First-principles data

Crystal & System & Theory & Remark & Calculated band gap under an applied electric field of 2 V/nm [eV] \\
\hline
3-layer stack of InSe in AbbA CaaC AbbA stacking & site order bottom to top, uppercase = anion, E_ext = D/ε0 along +z (up), fixed ions & r2SCAN+rVV10 & not checked against measurements & 1.168 \\